First-principles data

## amorphous SiO2 with 4.1 OH per nm², reaction O-H* + Ru(tmm)(CO)3 → O-Ru(CO)3(tmm·H)* (Ru(tmm)(CO)3 = tricarbonyl(trimethylenemethane)ruthenium) at a full inhibitor layer of 1,2,4-triazole (bound by triazole + OH* → C2H2N3* + H2O; 3.4 per nm²), less one molecule per cell,, 1.45 nm² cell
r²SCAN+rVV10 results
remark: one patch of a glass that a learned potential made; the slab has a lower form
Bader charge of the reacting O atom at the transition state: -1.53 e
Bader charge of the reacting H atom at the transition state: 0.31 e
Bader charge of the reacting Ru atom at the transition state: 0.96 e
Bader charge of the reacting C atom at the transition state: -0.22 e

## amorphous Al2O3 with 7.2 OH/nm², reaction O-H* + HfCl4 → O-HfCl3* + HCl at a full inhibitor layer of acetic acid (bound by AcOH + OH* → C2H3O2* + H2O; 5.4 per nm²), less one molecule per cell,, 1.11 nm² periodic slab model
r²SCAN+rVV10 results
remark: one patch of a glass that a learned potential made; the reference layer relaxed to a lower form; the slab has a lower form
Bader charge of the reacting O atom at the transition state: -1.52 e
Bader charge of the reacting H atom at the transition state: 0.45 e
Bader charge of the reacting Hf atom at the transition state: 2.52 e
Bader charge of the reacting Cl atom at the transition state: -0.48 e

## monoclinic HfO2(-111) with hydroxyl coverages of 2.3 OH/nm² (terminal) and 2.3 OH/nm² (bridging), reaction O-H* + O-Hf(C5H5)(NMe2)2* → (O)2Hf(C5H5)(NMe2)* + HNMe2 (later ligand exchange; following O-H* + HfCp(NMe2)3 → O-Hf(C5H5)(NMe2)2* + HNMe2; the grafted Hf is bonded to two O of the surface), 1.31 nm² simulation cell
r²SCAN+rVV10 results
Bader charge of the reacting O atom at the transition state: -1.32 e
Bader charge of the reacting H atom at the transition state: 0.57 e
Bader charge of the reacting N atom at the transition state: -1.23 e